Calculated properties

Within HSEsol, a (110) slab of NiRuY2 in Fm-3m (t_film = 4.7 Å) is found to have a computed band gap E_g of 0.00 eV.